Computed values

In the lab, SnO (P4/nmm) shows an ionisation energy of 4.65 eV (film, p-type, measured in air, photoelectron spectroscopy in air). A sheet of alpha-SnO (P4/nmm) (2 layers) was studied in LDA, where its E<sub>vac</sub> − E<sub>VBM</sub> equals 4.83 eV.
The (010) surface of BaPSe<sub>3</sub> (P2<sub>1</sub>/c) (8.1 Å thick film) was studied in PW91, where its E<sub>vac</sub> − E<sub>VBM</sub> equals 4.47 eV.
Within r2SCAN, the (0001) surface of hexagonal Y<sub>2</sub>O<sub>3</sub> (P-3m1) (11.8 Å thick film) is found to have an E<sub>vac</sub> − E<sub>VBM</sub> of 6.64 eV.
The (010) surface of AlBN<sub>2</sub> (Pmc2<sub>1</sub>) (15.0 Å thick film) was studied in PBEsol, where its E<sub>vac</sub> − E<sub>VBM</sub> equals 5.30 eV.